Computed values

When LuGeNO2 [Imma] is calculated with r²SCAN, the CBM effective mass is 0.76 m₀.
We ran GGA-PBEsol on rhodium cobalt palladium arsenide (RhCoPd2As2) [P-4m2] and found that its bulk modulus K is 185 GPa.